Computed values

crystal & system & method & remark & result \\
\hline
an isolated pair of neutral F and Rb atoms & lowest electronic state found, relative to the separate atoms & scalar-relativistic ωB97M-V & not checked against measurements & energy relative to the separated atoms at R = 1.6 Å -0.192 eV; energy relative to the separated atoms at R = 1.8 Å -3.341 eV \\
isolated V⁰–Kr⁰ atom pair & pair energy minus the sum of the isolated-atom energies, lowest state found & scalar-relativistic r²SCAN & not checked against measurements & energy relative to the separated atoms at R = 0.6 Å 803.0 eV; energy relative to the separated atoms at R = 0.7 Å 492.7 eV; energy relative to the separated atoms at R = 0.8 Å 309.3 eV \\
isolated Ba⁰–Hg⁰ atom pair & pair energy minus the sum of the isolated-atom energies, lowest state found & scalar-relativistic CCSD(T) & not checked against measurements; less sure, as one determinant describes the pair poorly & energy relative to the separated atoms at R = 0.8 Å 941.4 eV \\
isolated Al⁰–Sb⁰ atom pair & pair energy minus the sum of the isolated-atom energies, lowest state found & scalar-relativistic r²SCAN & not checked against measurements & energy relative to the separated atoms at R = 1.2 Å 47.48 eV; energy relative to the separated atoms at R = 1.3 Å 32.09 eV; energy relative to the separated atoms at R = 1.4 Å 21.68 eV; energy relative to the separated atoms at R = 1.5 Å 14.42 eV; energy relative to the separated atoms at R = 1.6 Å 9.274 eV; energy relative to the separated atoms at R = 1.8 Å 3.064 eV \\
isolated As⁰–Ta⁰ atom pair & pair energy minus the sum of the isolated-atom energies, lowest state found & scalar-relativistic PBE0 & not checked against measurements & energy relative to the separated atoms at R = 0.35 Å 8308.4 eV; energy relative to the separated atoms at R = 0.4 Å 5630.8 eV; energy relative to the separated atoms at R = 0.45 Å 3954.2 eV; energy relative to the separated atoms at R = 0.5 Å 2844.2 eV; energy relative to the separated atoms at R = 0.6 Å 1502.0 eV; energy relative to the separated atoms at R = 0.7 Å 824.2 eV \\
isolated Y⁰–Sn⁰ atom pair & pair energy minus the sum of the isolated-atom energies, lowest state found & scalar-relativistic LDA & not checked against measurements & energy relative to the separated atoms at R = 1.3 Å 69.43 eV; energy relative to the separated atoms at R = 1.4 Å 46.96 eV; energy relative to the separated atoms at R = 1.5 Å 31.25 eV; energy relative to the separated atoms at R = 1.6 Å 20.48 eV; energy relative to the separated atoms at R = 1.8 Å 8.009 eV; energy relative to the separated atoms at R = 2 Å 2.077 eV \\
isolated Cs⁰–Lu⁰ atom pair & pair energy minus the sum of the isolated-atom energies, lowest state found & scalar-relativistic LDA & not checked against measurements & energy relative to the separated atoms at R = 0.9 Å 461.0 eV; energy relative to the separated atoms at R = 1 Å 296.9 eV; energy relative to the separated atoms at R = 1.1 Å 195.4 eV; energy relative to the separated atoms at R = 1.2 Å 131.2 eV; energy relative to the separated atoms at R = 1.3 Å 90.15 eV; energy relative to the separated atoms at R = 1.4 Å 61.88 eV \\
an isolated pair of neutral Bi atoms & lowest electronic state found, relative to the separate atoms & scalar-relativistic PBE0 & not checked against measurements & energy relative to the separated atoms at R = 1 Å 466.9 eV; energy relative to the separated atoms at R = 1.1 Å 298.9 eV \\
an isolated pair of neutral Br and Te atoms & lowest electronic state found, relative to the separate atoms & scalar-relativistic ωB97M-V & not checked against measurements & energy relative to the separated atoms at R = 2.2 Å -1.685 eV; energy relative to the separated atoms at R = 2.4 Å -2.329 eV \\
isolated N⁰–Re⁰ atom pair & pair energy minus the sum of the isolated-atom energies, lowest state found & scalar-relativistic CCSD(T) & not checked against measurements; lacks spin-orbit coupling, which matters here & energy relative to the separated atoms at R = 1.4 Å -2.426 eV; energy relative to the separated atoms at R = 1.5 Å -4.441 eV \\
isolated Ga⁰–Tl⁰ atom pair & pair energy minus the sum of the isolated-atom energies, lowest state found & scalar-relativistic MP2 & not checked against measurements; lacks spin-orbit coupling, which matters here & energy relative to the separated atoms at R = 1.8 Å 4.991 eV; energy relative to the separated atoms at R = 2 Å 1.277 eV; energy relative to the separated atoms at R = 2.2 Å -0.378 eV; energy relative to the separated atoms at R = 2.4 Å -1.023 eV \\
isolated Cl⁰–Fe⁰ atom pair & pair energy minus the sum of the isolated-atom energies, lowest state found & scalar-relativistic ωB97M-V & not checked against measurements & energy relative to the separated atoms at R = 0.5 Å 863.1 eV; energy relative to the separated atoms at R = 0.6 Å 500.4 eV; energy relative to the separated atoms at R = 0.7 Å 284.4 eV; energy relative to the separated atoms at R = 0.8 Å 161.3 eV; energy relative to the separated atoms at R = 0.9 Å 96.37 eV; energy relative to the separated atoms at R = 1 Å 61.08 eV \\
isolated Ti⁰–Hg⁰ atom pair & pair energy minus the sum of the isolated-atom energies, lowest state found & scalar-relativistic r²SCAN & not checked against measurements & energy relative to the separated atoms at R = 0.7 Å 739.5 eV; energy relative to the separated atoms at R = 0.8 Å 436.5 eV; energy relative to the separated atoms at R = 0.9 Å 268.4 eV \\
isolated Au⁰–Pb⁰ atom pair & pair energy minus the sum of the isolated-atom energies, lowest state found & scalar-relativistic MP2 & not checked against measurements; lacks spin-orbit coupling, which matters here & energy relative to the separated atoms at R = 2 Å 1.551 eV; energy relative to the separated atoms at R = 2.2 Å -1.537 eV; energy relative to the separated atoms at R = 2.4 Å -2.566 eV \\
an isolated pair of neutral Sn and Ir atoms & lowest electronic state found, relative to the separate atoms & scalar-relativistic Hartree-Fock & not checked against measurements & energy relative to the separated atoms at R = 0.4 Å 8409.9 eV; energy relative to the separated atoms at R = 0.45 Å 5840.7 eV; energy relative to the separated atoms at R = 0.5 Å 4191.6 eV; energy relative to the separated atoms at R = 0.6 Å 2316.7 eV; energy relative to the separated atoms at R = 0.7 Å 1332.9 eV; energy relative to the separated atoms at R = 0.8 Å 787.3 eV \\
isolated K⁰–Sr⁰ atom pair & pair energy minus the sum of the isolated-atom energies, lowest state found & scalar-relativistic r²SCAN & not checked against measurements & energy relative to the separated atoms at R = 1.2 Å 70.29 eV; energy relative to the separated atoms at R = 1.3 Å 49.97 eV; energy relative to the separated atoms at R = 1.4 Å 36.07 eV; energy relative to the separated atoms at R = 1.5 Å 26.31 eV; energy relative to the separated atoms at R = 1.6 Å 19.35 eV; energy relative to the separated atoms at R = 1.8 Å 10.70 eV \\
isolated Mn⁰–Sr⁰ atom pair & pair energy minus the sum of the isolated-atom energies, lowest state found & scalar-relativistic LDA & not checked against measurements & energy relative to the separated atoms at R = 1.2 Å 41.70 eV; energy relative to the separated atoms at R = 1.3 Å 25.76 eV; energy relative to the separated atoms at R = 1.4 Å 15.74 eV; energy relative to the separated atoms at R = 1.5 Å 9.547 eV; energy relative to the separated atoms at R = 1.6 Å 5.787 eV; energy relative to the separated atoms at R = 1.8 Å 1.789 eV \\
isolated neutral Y–Y diatomic system & pair energy minus the sum of the isolated-atom energies, lowest state found & scalar-relativistic Hartree-Fock & not checked against measurements & energy relative to the separated atoms at R = 0.7 Å 762.5 eV; energy relative to the separated atoms at R = 0.8 Å 486.1 eV; energy relative to the separated atoms at R = 0.9 Å 318.4 eV; energy relative to the separated atoms at R = 1 Å 211.9 eV; energy relative to the separated atoms at R = 1.1 Å 143.0 eV; energy relative to the separated atoms at R = 1.2 Å 96.15 eV \\
an isolated pair of neutral Zn and Tc atoms & lowest electronic state found, relative to the separate atoms & scalar-relativistic CCSD(T) & not checked against measurements & energy relative to the separated atoms at R = 0.3 Å 8206.6 eV; energy relative to the separated atoms at R = 0.35 Å 5523.1 eV; energy relative to the separated atoms at R = 0.4 Å 3821.3 eV; energy relative to the separated atoms at R = 0.45 Å 2734.3 eV; energy relative to the separated atoms at R = 0.5 Å 2015.4 eV; energy relative to the separated atoms at R = 0.6 Å 1063.7 eV \\
isolated Co⁰–Lu⁰ atom pair & pair energy minus the sum of the isolated-atom energies, lowest state found & scalar-relativistic ωB97M-V & not checked against measurements & energy relative to the separated atoms at R = 0.7 Å 669.1 eV; energy relative to the separated atoms at R = 0.8 Å 368.0 eV; energy relative to the separated atoms at R = 0.9 Å 208.7 eV; energy relative to the separated atoms at R = 1 Å 121.5 eV; energy relative to the separated atoms at R = 1.1 Å 71.55 eV; energy relative to the separated atoms at R = 1.2 Å 41.80 eV \\
isolated Li⁰–Kr⁰ atom pair & pair energy minus the sum of the isolated-atom energies, lowest state found & scalar-relativistic CCSD(T) & not checked against measurements & energy relative to the separated atoms at R = 0.35 Å 677.6 eV; energy relative to the separated atoms at R = 0.4 Å 501.2 eV; energy relative to the separated atoms at R = 0.45 Å 373.8 eV; energy relative to the separated atoms at R = 0.5 Å 280.9 eV; energy relative to the separated atoms at R = 0.6 Å 165.2 eV; energy relative to the separated atoms at R = 0.7 Å 104.0 eV \\
isolated F⁰–Os⁰ atom pair & pair energy minus the sum of the isolated-atom energies, lowest state found & scalar-relativistic Hartree-Fock & not checked against measurements; lacks spin-orbit coupling, which matters here & energy relative to the separated atoms at R = 1.4 Å 5.171 eV; energy relative to the separated atoms at R = 1.5 Å 1.525 eV; energy relative to the separated atoms at R = 1.6 Å -0.437 eV \\
isolated Li⁰–Ne⁰ atom pair & pair energy minus the sum of the isolated-atom energies, lowest state found & scalar-relativistic LDA & not checked against measurements & energy relative to the separated atoms at R = 0.25 Å 482.0 eV; energy relative to the separated atoms at R = 0.3 Å 324.8 eV; energy relative to the separated atoms at R = 0.35 Å 231.2 eV; energy relative to the separated atoms at R = 0.4 Å 173.2 eV; energy relative to the separated atoms at R = 0.45 Å 135.6 eV; energy relative to the separated atoms at R = 0.5 Å 109.0 eV \\
isolated Ca⁰–Ag⁰ atom pair & pair energy minus the sum of the isolated-atom energies, lowest state found & scalar-relativistic CCSD(T) & not checked against measurements & energy relative to the separated atoms at R = 0.3 Å 6514.0 eV; energy relative to the separated atoms at R = 0.35 Å 4386.0 eV; energy relative to the separated atoms at R = 0.4 Å 3069.6 eV; energy relative to the separated atoms at R = 0.45 Å 2220.3 eV; energy relative to the separated atoms at R = 0.5 Å 1647.2 eV; energy relative to the separated atoms at R = 0.6 Å 959.5 eV \\
an isolated pair of neutral Ni and As atoms & lowest electronic state found, relative to the separate atoms & scalar-relativistic LDA & not checked against measurements & energy relative to the separated atoms at R = 2 Å -3.858 eV \\
an isolated pair of neutral B and Sn atoms & lowest electronic state found, relative to the separate atoms & scalar-relativistic PBE0 & not checked against measurements & energy relative to the separated atoms at R = 0.4 Å 993.0 eV; energy relative to the separated atoms at R = 0.45 Å 736.4 eV; energy relative to the separated atoms at R = 0.5 Å 556.2 eV; energy relative to the separated atoms at R = 0.6 Å 320.1 eV; energy relative to the separated atoms at R = 0.7 Å 187.9 eV; energy relative to the separated atoms at R = 0.8 Å 114.3 eV \\
an isolated pair of neutral He and Mo atoms & lowest electronic state found, relative to the separate atoms & scalar-relativistic ωB97M-V & not checked against measurements & energy relative to the separated atoms at R = 0.7 Å 73.11 eV; energy relative to the separated atoms at R = 0.8 Å 46.12 eV; energy relative to the separated atoms at R = 0.9 Å 30.01 eV; energy relative to the separated atoms at R = 1 Å 19.72 eV; energy relative to the separated atoms at R = 1.1 Å 12.84 eV; energy relative to the separated atoms at R = 1.2 Å 8.399 eV \\
isolated K⁰–Pb⁰ atom pair & pair energy minus the sum of the isolated-atom energies, lowest state found & scalar-relativistic MP2 & not checked against measurements; lacks spin-orbit coupling, which matters here & energy relative to the separated atoms at R = 1 Å 190.1 eV; energy relative to the separated atoms at R = 1.1 Å 128.8 eV; energy relative to the separated atoms at R = 1.2 Å 88.63 eV; energy relative to the separated atoms at R = 1.3 Å 61.59 eV; energy relative to the separated atoms at R = 1.4 Å 43.08 eV; energy relative to the separated atoms at R = 1.5 Å 30.28 eV \\
isolated Co⁰–Bi⁰ atom pair & pair energy minus the sum of the isolated-atom energies, lowest state found & scalar-relativistic ωB97M-V & not checked against measurements; lacks spin-orbit coupling, which matters here & energy relative to the separated atoms at R = 1 Å 196.1 eV; energy relative to the separated atoms at R = 1.1 Å 126.0 eV; energy relative to the separated atoms at R = 1.2 Å 80.44 eV; energy relative to the separated atoms at R = 1.3 Å 51.94 eV; energy relative to the separated atoms at R = 1.4 Å 34.07 eV; energy relative to the separated atoms at R = 1.5 Å 21.80 eV \\
an isolated pair of neutral Ne and Os atoms & lowest electronic state found, relative to the separate atoms & scalar-relativistic Hartree-Fock & not checked against measurements; lacks spin-orbit coupling, which matters here & energy relative to the separated atoms at R = 2.6 Å 0.402 eV; energy relative to the separated atoms at R = 2.8 Å 0.250 eV; energy relative to the separated atoms at R = 3 Å 0.154 eV \\
isolated Zr⁰–Pd⁰ atom pair & pair energy minus the sum of the isolated-atom energies, lowest state found & scalar-relativistic Hartree-Fock & not checked against measurements & energy relative to the separated atoms at R = 2.2 Å -0.034 eV \\
isolated He⁰–Ca⁰ atom pair & pair energy minus the sum of the isolated-atom energies, lowest state found & scalar-relativistic r²SCAN & not checked against measurements & energy relative to the separated atoms at R = 0.6 Å 81.58 eV; energy relative to the separated atoms at R = 0.7 Å 53.27 eV; energy relative to the separated atoms at R = 0.8 Å 36.65 eV; energy relative to the separated atoms at R = 0.9 Å 25.76 eV; energy relative to the separated atoms at R = 1 Å 18.11 eV; energy relative to the separated atoms at R = 1.1 Å 12.63 eV \\